With transition-state theory on ωB97M-V//r2SCAN+rVV10, we obtain for the etch step *Hf + *OH + HF(g) → *Hf-F + H2O(g) (HF turning OH into H2O) on amorphous HfO2 with 6.7 OH per nm² (1.19 nm² cell) (remark: not checked against measurements; one patch of a glass that a learned potential made; other bonds change too; the products lie above the transition state) a lg(k/s⁻¹) at 25 °C, reactant state an intermediate of 8.1, a lg(k/s⁻¹) at 250 °C, reactant state an intermediate of 10.3 and a lg(k/s⁻¹) at 600 °C, reactant state an intermediate of 11.4.
With transition-state theory on HSE06-D3(BJ)//r2SCAN+rVV10, we obtain for the reaction GeCl2(g) + H* → GeHCl2* (insertion in a surface bond) at a surface Si atom on hydrogen-covered Si(001) with a (2×1) reconstruction (2.36 nm² cell) (remark: not checked against measurements) a log10(k/s⁻¹) from the adsorbed state at 800 °C of 7.1 and a log10(k/s⁻¹) from the adsorbed state at 1000 °C of 7.9.
Calculations on the reaction O-SiH3* + N2O → O-SiH2(OH)* + N2 (oxidant's insertion; following O-H* + SiH3(NiPr2) → O-SiH3* + HNiPr2; the grafted Si is bonded to one O of the surface) on SiO2(101) surface (α-cristobalite) bearing 4.9 OH/nm² as single silanols (1.63 nm² cell) with transition-state theory on ωB97M-V//r2SCAN+rVV10 (remark: not checked against measurements) yield a log10(k/s⁻¹) from the adsorbed state at 300 °C of -5.4 and a log10(k/s⁻¹) from the adsorbed state at 400 °C of -2.7.
With transition-state theory on rev-vdW-DF2//r2SCAN+rVV10, we obtain for the reaction CH3* + H* → CH4(g) (recombinative desorption) at neighbouring atoms of two dimers in one row (Ge-CH3 and Ge-H) on Si(001)-(2×1):H surface, apart from the reacting sites (2.36 nm² cell) (remark: r2SCAN+rVV10 missed its lab check on barriers; a state with two lone dangling bonds may have a lower, spin-polarized form) a log10 kIS→TS (k in s⁻¹, IS = start of the path) at 400 °C of -3.3, a log10 kIS→TS (k in s⁻¹, IS = start of the path) at 600 °C of 0.5, a log10 kIS→TS (k in s⁻¹, IS = start of the path) at 800 °C of 2.9 and a log10 kIS→TS (k in s⁻¹, IS = start of the path) at 1000 °C of 4.5.